Computed values

PBEsol+D3(BJ) run on SrCaPBr (#123), (110) facet, 12.3 Å film finished: electron affinity (EA) = 2.88 eV
rev-vdW-DF2 run on WO2F2 (#26), two-dimensional crystal, 2 layers finished: electron affinity (EA) = 6.91 eV
PBE run on In5P2As3 (#160), (11-20) facet, 8.6 Å film finished: electron affinity (EA) = 4.08 eV
LDA run on TiWO5 (#31), (100) facet, 3.8 Å film finished: electron affinity (EA) = 4.57 eV
PBEsol run on ZrS3, two-dimensional crystal finished: electron affinity (EA) = 4.94 eV
vdW-DF-C09 run on Li3Al2GaO6 (C2/m), (010) surface, 8.5 Å film finished: electron affinity (EA) = 2.72 eV
PBE+D3(BJ) run on skippenite (Bi2Se2Te) (R-3m), sheet, 3 layers finished: electron affinity (EA) = 4.79 eV
PBE run on orthorhombic PbCl2, (010) facet, 4.5 Å film finished: electron affinity (EA) = 3.95 eV
revPBE+D3 run on Mg3P2 (#224), (111) facet, 6.9 Å film finished: electron affinity (EA) = 2.33 eV
PBE+D3(BJ) run on WMoSe4 (#12), two-dimensional crystal, 1 layer finished: electron affinity (EA) = 3.65 eV
HSE06 run on As2Sb2SeTe5 (#6), two-dimensional crystal, 1 layer (remark: doubtful) finished: electron affinity (EA) = 3.98 eV
PBE run on InBiSb4Se6Te3, two-dimensional crystal (remark: doubtful) finished: electron affinity (EA) = 4.48 eV